DFT results

Task: estimate the Boltzmann transport with scattering in proportion to the density of states (r²SCAN's bands fitted to HSE06's, with spin-orbit coupling) result for ordered Sn₀.₇₅Ge₀.₂₅ [Pmn2₁] (temperature: 300, bands: hse06, doping: 18).
Answer: n-type Seebeck coefficient S at 10¹⁸ cm⁻³ and 300 K (DOS-proportional scattering) -35 uV/K and thermoelectric power at a hole density of 10¹⁸ cm⁻³ and 300 K for a relaxation time inversely proportional to the density of states 44 uV/K

Q: What does r2SCAN meta-GGA give for Be8GeSi2As2Se7 [Pmn21]?
A: The cell volume per atom is 18.0 Å³ per atom.

Task: estimate the r²SCAN+DMFT at 600 K with J = 1.1 eV and a fixed double counting result for VMnCoGa [F-43m] (j: 1.1, double counting: fixed, bands: r2scan, kelvin: 600) (remark: with mostly assumed scattering).
Answer: thermoelectric power factor S²σ of the paramagnetic phase at 600 K from DMFT 0.4 μW/(cm K²) and κ_e(600 K) from paramagnetic DMFT 6.4 W/m-K

Task: estimate the r2SCAN meta-GGA result for the (100) surface of W3Mo [Pm-3n].
Answer: vacuum work function 4.55 eV

Task: estimate the r2SCAN meta-GGA result for the (10-14) surface of KPaO3 [R-3c].
Answer: surface energy γ 1.02 J m⁻²

Task: estimate the HSE06 hybrid DFT result for Al₂AgLiTe₄ [Pc].
Answer: calculated smallest direct gap 2.75 eV and calculated SOC-corrected band gap 2.51 eV

Task: estimate the Boltzmann equation in r²SCAN+rVV10 result for NiAs-type MgSe [P63/mmc].
Answer: coherence fraction κ_C/(κ_P + κ_C) at room temperature from r2SCAN BTE calculations 3.00 %, lattice thermal conductivity anisotropy ratio κ_max/κ_min at room temperature (BTE, r2SCAN) 1.45, minimum over directions of the lattice thermal conductivity κ_l at room temperature from r2SCAN Boltzmann transport 4.70 W/m-K, average relative linewidth ⟨Γ/ω⟩ at room temperature from the r2SCAN phonon Boltzmann equation 2.57 % and direction-averaged lattice thermal conductivity κ_L at room temperature from dispersion-corrected r2SCAN 5.4 W/m-K

Task: estimate the r2SCAN meta-GGA result for the (01-12) surface of CoBO3 [R-3c] (no spin).
Answer: surface energy γ 1.80 J m⁻²